Simulation summary

Formula  Case  Theory  Remark  Result
α-cristobalite SiO2(101) with 4.9 single silanols per nm²  reaction O-InMe(dmp)* + NH3 → O-In(NH2)(dmp)* + CH4 (co-reactant's ligand exchange; following O-H* + InMe2(dmp) → O-InMe(dmp)* + CH4; the grafted In is bonded to one O of the surface; dmp = 3-dimethylaminopropyl), 1.63 nm² cell  transition-state theory on HSE06-D3(BJ)//r2SCAN+rVV10  r2SCAN+rVV10 missed its lab check on barriers; a higher saddle may lie on the way  log10 of the rate constant (s⁻¹) for reaction from the adsorbed state at 300 °C 1.0; log10 of the rate constant (s⁻¹) for reaction from the adsorbed state at 400 °C 2.6
clean GaP(110) surface  reaction Te(C2H5)2(g) → TeC2H5* + C2H5* (dissociative adsorption; TeC2H5 goes to the Ga atom and C2H5 to the P atom) at two bonded surface atoms (bare Ga and bare P), 1.25 nm² cell  transition-state theory on rev-vdW-DF2//r2SCAN+rVV10  r2SCAN+rVV10 missed its lab check on barriers  log10 of the rate constant (s⁻¹) for reaction from the adsorbed state at 400 °C 1.0; log10 of the rate constant (s⁻¹) for reaction from the adsorbed state at 550 °C 3.3; log10 of the rate constant (s⁻¹) for reaction from the adsorbed state at 700 °C 5.0
AlN(10-10) surface with one NH2 bonded to each topmost Al atom and one H to each topmost N atom  reaction N-H* + Si2Cl6 → N-Si(SiCl3)Cl2* + HCl (first ligand exchange; SiCl3 = trichlorosilyl), 0.93 nm² cell  transition-state theory on rev-vdW-DF2//r2SCAN+rVV10  r2SCAN+rVV10 missed its lab check on barriers; the products lie above the transition state; the saddle may be that of another motion  log10 of the rate constant (s⁻¹) for reaction from the adsorbed state at 100 °C 8.0; log10 of the rate constant (s⁻¹) for reaction from the adsorbed state at 200 °C 9.0; log10 of the rate constant (s⁻¹) for reaction from the adsorbed state at 300 °C 9.7; log10 of the rate constant (s⁻¹) for reaction from the adsorbed state at 400 °C 10.2
hydroxylated α-Al2O3(0001) surface bearing 15.3 bridging OH per nm²  reaction O-ZrCl3* + H2O → O-ZrCl2(OH)* + HCl (co-reactant's ligand exchange; following O-H* + ZrCl4 → O-ZrCl3* + HCl; the grafted Zr is bonded to one O and two OH of the surface), 1.37 nm² cell  transition-state theory on r2SCAN+rVV10  this method missed its lab check on barriers; the products lie above the transition state  log10 of the rate constant (s⁻¹) for reaction from the adsorbed state at 300 °C 7.6; log10 of the rate constant (s⁻¹) for reaction from the adsorbed state at 400 °C 8.5
otherwise clean GaN(10-10)  reaction CH3* + H* → CH4(g) (recombinative desorption) at two top atoms that face each other across a trough (Ga-CH3 and N-H), 1.32 nm² cell  transition-state theory on ωB97M-V//r2SCAN+rVV10  r2SCAN+rVV10 missed its lab check on barriers  log10 k (k in s⁻¹) at 700 °C 4.7; log10 k (k in s⁻¹) at 900 °C 6.1; log10 k (k in s⁻¹) at 1100 °C 7.2
H-terminated Si0.5Ge0.5(100)-(2×1) surface with one H per dimer atom  etch step (*Ge)SiF3 + HF(g) + H2O(g) → *GeH + H2O(g) + SiF4(g) (HF breaking the last Si-Ge back bond, with H2O as the proton's relay; once the site has reacted with 2 HF), at a site where one Si atom starts bonded to F at 1.58, F at 1.59, F at 1.59, Ge at 2.37 Å, 1.22 nm² cell  transition-state theory on HSE06-D3(BJ)//r2SCAN+rVV10  r2SCAN+rVV10 missed its lab check on barriers; a lower path may exist; one random arrangement of the alloy  log10 of the rate constant (s⁻¹) from the adsorbed state at 25 °C -9.1; log10 of the rate constant (s⁻¹) from the adsorbed state at 250 °C -0.6; log10 of the rate constant (s⁻¹) from the adsorbed state at 600 °C 3.8
InN(0001) with H background coverage around the reaction site  reaction OH* + H* → H2O(g) (recombinative desorption) at two neighbouring top atoms (In-OH and In-H), H on three top atoms in four, 1.30 nm² cell  transition-state theory on HSE06-D3(BJ)//r2SCAN+rVV10  r2SCAN+rVV10 missed its lab check on barriers; the products lie above the transition state; the surface rearranged as it relaxed  log10 k (k in s⁻¹) at 400 °C 4.3; log10 k (k in s⁻¹) at 550 °C 6.0; log10 k (k in s⁻¹) at 700 °C 7.2
Si3N4 (amorphous, surface F: 4.3 nm⁻², surface NH: 4.3 nm⁻²)  etch step (*N)2(*NH)SiF + HF(g) + HF(g) → (*N)(*NH)SiF2 + *NH + HF(g) (HF breaking the Si-N back bond (to *N), with a second HF as the proton's relay), at the Si that starts bonded to F at 1.59, N at 1.69, N at 1.80 and N at 1.84 Å, whose 1.80 Å bond breaks, 1.16 nm² cell  transition-state theory on RPBE//r2SCAN+rVV10  r2SCAN+rVV10 missed its lab check on barriers; its edge-sharing tetrahedra may be unusually reactive; one patch of a glass that a learned potential made; one site of one small amorphous model; the surface is metastable, as it has a lower form  log10 of the rate constant in s⁻¹ for reaction from the adsorbed state at 25 °C -12.9; log10 of the rate constant in s⁻¹ for reaction from the adsorbed state at 250 °C -2.4; log10 of the rate constant in s⁻¹ for reaction from the adsorbed state at 600 °C 3.1
hydroxylated bixbyite In2O3(111) with 3.4 bridging OH/nm²  reaction OH* + MeOH → OMe* + H2O (surface group's replacement), 1.78 nm² cell  transition-state theory on HSE06-D3(BJ)//r2SCAN+rVV10  not checked against measurements; the barrier may be largely the molecule's release from another site; the products lie above the transition state  log10 of the rate constant in s⁻¹ from the adsorbed state at 100 °C 6.3; log10 of the rate constant in s⁻¹ from the adsorbed state at 200 °C 7.6; log10 of the rate constant in s⁻¹ from the adsorbed state at 300 °C 8.5; log10 of the rate constant in s⁻¹ from the adsorbed state at 400 °C 9.2
clean r-TiO2(110)  reaction NH3 → NH2* + H* (dissociative adsorption), 1.15 nm² cell  transition-state theory on RPBE//r2SCAN+rVV10  r2SCAN+rVV10 missed its lab check on barriers; sensitive to the slab's thickness  log10 of the rate constant in s⁻¹ from the adsorbed state at 100 °C 2.5; log10 of the rate constant in s⁻¹ from the adsorbed state at 200 °C 4.5; log10 of the rate constant in s⁻¹ from the adsorbed state at 300 °C 5.8; log10 of the rate constant in s⁻¹ from the adsorbed state at 400 °C 6.8
Ge(110) with a single hydrogen atom chemisorbed on each first-layer germanium atom  etch step (*Ge)(*GeH)GeCl2 → the surface without it + GeCl2(g) (GeCl2 leaving; once the site has reacted with 1 HCl), 1.36 nm² cell  transition-state theory on HSE06-D3(BJ)//r2SCAN+rVV10  r2SCAN+rVV10 missed its lab check on barriers  log₁₀ k at 25 °C (barrier crossing, k in s⁻¹) -6.2; log₁₀ k at 250 °C (barrier crossing, k in s⁻¹) 2.6; log₁₀ k at 600 °C (barrier crossing, k in s⁻¹) 7.2
amorphous Si2N2O with 1.7 NH2, 3.4 OH and 3.4 NH per nm²  reaction NH2* + N2H4 → NHNH2* + NH3 (surface group's replacement), 1.18 nm² cell  transition-state theory on rev-vdW-DF2//r2SCAN+rVV10  not checked against measurements; its edge-sharing tetrahedra may be unusually reactive; one patch of a glass that a learned potential made  log10 of the rate constant (s⁻¹) for reaction from the adsorbed state at 300 °C 1.1; log10 of the rate constant (s⁻¹) for reaction from the adsorbed state at 400 °C 2.7
otherwise clean InAs(110)  reaction C2H5* → H* + C2H4(g) (β-hydride elimination; the group's β H atom goes to a surface As atom that is three or more bonds from its site) at two bonded surface atoms (In-C2H5 and bare As), 1.57 nm² cell  transition-state theory on rev-vdW-DF2//r2SCAN+rVV10  not checked against measurements  log10 of the rate coefficient in s⁻¹ for crossing the barrier from the path's starting point at 400 °C 4.1; log10 of the rate coefficient in s⁻¹ for crossing the barrier from the path's starting point at 550 °C 5.7; log10 of the rate coefficient in s⁻¹ for crossing the barrier from the path's starting point at 700 °C 6.8
hydroxylated bixbyite Y2O3(111) with 3.1 bridging OH/nm²  reaction O-H* + YCp3 → O-Y(C5H5)2* + CpH (first ligand exchange), 1.94 nm² cell  transition-state theory on ωB97M-V//r2SCAN+rVV10  r2SCAN+rVV10 missed its lab check on barriers; a higher saddle may lie on the way  log10 of the rate constant in s⁻¹ from the adsorbed state at 100 °C 0.8; log10 of the rate constant in s⁻¹ from the adsorbed state at 200 °C 3.4; log10 of the rate constant in s⁻¹ from the adsorbed state at 300 °C 5.1; log10 of the rate constant in s⁻¹ from the adsorbed state at 400 °C 6.3
otherwise clean GaAs(001) c(4×4)α  reaction C2H5* + H* → C2H6(g) (recombinative desorption) at the two atoms of one dimer (Ga-C2H5 and As-H), the dimer is the middle one of its block, 1.28 nm² cell  transition-state theory on HSE06-D3(BJ)//r2SCAN+rVV10  r2SCAN+rVV10 missed its lab check on barriers; the surface rearranged as it relaxed  log10 k (k in s⁻¹) at 400 °C 1.9; log10 k (k in s⁻¹) at 550 °C 3.9; log10 k (k in s⁻¹) at 700 °C 5.3
Mo(110), with half a layer of O in threefold hollows (2×1)  reaction SiH3(NiPr2) → SiH3* + NiPr2* (dissociative adsorption), 1.12 nm² cell  transition-state theory on r2SCAN+rVV10  this method missed its lab check on barriers; a barrierless path may exist; a lower path may exist  log10 of the rate constant in s⁻¹ from the adsorbed state at 100 °C -3.1; log10 of the rate constant in s⁻¹ from the adsorbed state at 200 °C 0.3; log10 of the rate constant in s⁻¹ from the adsorbed state at 300 °C 2.4; log10 of the rate constant in s⁻¹ from the adsorbed state at 400 °C 3.9
Si(001)-(2×1) with no spectator adsorbates around the reaction site  reaction SiHCl2* → SiHCl* + Cl* (decomposition of an adsorbed fragment; the group's Cl moves to a surface Si atom that is bonded to its site, and its Si atom bonds to a surface Si atom that is bonded to its site) at neighbouring atoms of two dimers in one row (Si-SiHCl2 and Si-H), 2.36 nm² cell  transition-state theory on RPBE//r2SCAN+rVV10  r2SCAN+rVV10 missed its lab check on barriers; the reference surface isn't in its lowest form; the reference surface relaxed to a lower form  log10 k (k in s⁻¹) at 400 °C 6.7; log10 k (k in s⁻¹) at 600 °C 8.1; log10 k (k in s⁻¹) at 800 °C 9.0; log10 k (k in s⁻¹) at 1000 °C 9.6
hydroxylated m-HfO2(001) with 7.6 bridging OH per nm²  reaction O-H* + O-ZnEt* → (O)2Zn* + C2H6 (later ligand exchange; following O-H* + ZnEt2 → O-ZnEt* + C2H6; the grafted Zn is bonded to two O and one OH of the surface), 1.06 nm² cell  transition-state theory on HSE06-D3(BJ)//r2SCAN+rVV10  r2SCAN+rVV10 missed its lab check on barriers  log₁₀ k at 100 °C (barrier crossing, k in s⁻¹) -9.9; log₁₀ k at 200 °C (barrier crossing, k in s⁻¹) -5.1; log₁₀ k at 300 °C (barrier crossing, k in s⁻¹) -2.0; log₁₀ k at 400 °C (barrier crossing, k in s⁻¹) 0.2
uncovered Nb(110) surface  reaction CoCp(CO)2 → Co(C5H5)(CO)* + CO* (dissociative adsorption), 1.23 nm² cell  transition-state theory on RPBE//r2SCAN+rVV10  r2SCAN+rVV10 missed its lab check on barriers; a higher saddle may lie on the way  log10 of the rate constant in s⁻¹ from the adsorbed state at 100 °C 7.2; log10 of the rate constant in s⁻¹ from the adsorbed state at 200 °C 8.4; log10 of the rate constant in s⁻¹ from the adsorbed state at 300 °C 9.2; log10 of the rate constant in s⁻¹ from the adsorbed state at 400 °C 9.8
Ti(0001) with 3.4 Br per nm² on its terrace  etch step *TiBr2 + *Br → TiBr3(g) (the Ti is an adatom, and takes Br from the terrace), 1.19 nm² cell  transition-state theory on rev-vdW-DF2//r2SCAN+rVV10  not checked against measurements; a higher saddle may lie on the way; its electronic state is in doubt; r2SCAN+rVV10's magnetism here may be an artefact; the products lie above the transition state  log10 k for crossing the barrier at 25 °C (k in s⁻¹) 11.3; log10 k for crossing the barrier at 250 °C (k in s⁻¹) 11.9; log10 k for crossing the barrier at 600 °C (k in s⁻¹) 12.2
uncovered Pd(111) surface  reaction AlMe3 → AlMe2* + Me* (dissociative adsorption), 1.05 nm² cell  transition-state theory on r2SCAN+rVV10  this method missed its lab check on barriers; r2SCAN+rVV10's magnetism here may be an artefact  log10 of the rate constant in s⁻¹ from the adsorbed state at 100 °C 11.7; log10 of the rate constant in s⁻¹ from the adsorbed state at 200 °C 11.9; log10 of the rate constant in s⁻¹ from the adsorbed state at 300 °C 12.1; log10 of the rate constant in s⁻¹ from the adsorbed state at 400 °C 12.2
bare TiN(100) facet  reaction AlMe2* → AlMe* + Me* (further dissociation; following AlMe3 → AlMe2* + Me*; the grafted Al is bonded to one N of the surface), 1.16 nm² cell  transition-state theory on RPBE//r2SCAN+rVV10  not checked against measurements; its electronic state is in doubt; the saddle may be that of another motion  log10 k (k in s⁻¹) at 100 °C -5.0; log10 k (k in s⁻¹) at 200 °C -1.2; log10 k (k in s⁻¹) at 300 °C 1.2; log10 k (k in s⁻¹) at 400 °C 3.0
bare InP(110)  reaction H2S → SH* + H* (dissociative adsorption), 1.47 nm² cell  transition-state theory on RPBE//r2SCAN+rVV10  r2SCAN+rVV10 missed its lab check on barriers  log10 of the rate constant in s⁻¹ from the adsorbed state at 300 °C 6.7; log10 of the rate constant in s⁻¹ from the adsorbed state at 400 °C 7.6
hydroxylated rutile SnO2(110), with 4.7 terminal OH and 4.7 bridging OH per nm²  reaction O-Sn(OMe)3* + H2O → O-Sn(OH)(OMe)2* + MeOH (co-reactant's ligand exchange; following O-H* + Sn(OMe)4 → O-Sn(OMe)3* + MeOH; the grafted Sn is bonded to one O and one OH of the surface), 1.29 nm² cell  transition-state theory on HSE06-D3(BJ)//r2SCAN+rVV10  r2SCAN+rVV10 missed its lab check on barriers; a barrierless path may exist; a lower path may exist; sensitive to the slab's thickness; the products lie above the transition state; the starting surface has a lower form  log10 of the rate constant (s⁻¹) for reaction from the adsorbed state at 400 °C 10.2